Computed values

- CdGeBr4 [C2/m, no. 12], nanosheet, N = 2 layers: N12 ionization potential 6.28 eV
- Na2CdSTe (11-20) [P3m1, no. 156], film 11.4 angstroms in thickness: N12-SX ionization potential 5.02 eV
- manganese titanium fluoride MnTiF6 [Fm-3m, no. 225], (001)-oriented surface, film 15.8 angstroms in thickness: DFT-PBEsol ionization potential 6.30 eV
- ScOBr, neutral O vacancy in a sheet, 24-atom supercell: BLYP ionization potential 5.00 eV
- Ag2PbBr4 [C2/m], (110) surface, 12.7 Å film: DFT (LDA) ionization potential 6.51 eV
- In3Ga2As2Sb3 [I-4m2], (100) surface, 8.7 Å film: hybrid DFT (HSE06) ionization potential 4.85 eV
- TlCO2H (001) [Pnna, no. 52], film 11.7 angstroms in thickness: GAM ionization potential 6.18 eV
- cesium platinum fluoride Cs2PtF6 [P-3m1, no. 164], (11-20)-oriented surface, film 9.3 angstroms in thickness: hybrid DFT (HSE06) ionization potential 7.61 eV
- CaFAt, Lu substituting for Ca in a sheet, 1 of 8 replaced: DFT (r2SCAN) (remark: doubtful) ionization potential 2.59 eV
- LaOH [R-3m], (11-20) surface, 8.0 Å film: TASK ionization potential 4.11 eV
- vanadium tin sulfide V2Sn3S10 [C2/m, no. 12], nanosheet, 1-layer slab: rVV10 ionization potential 6.28 eV
- Rb2HgGeSe4 (100) [I-4, no. 82], film 7.7 angstroms in thickness: N12-SX ionization potential 5.51 eV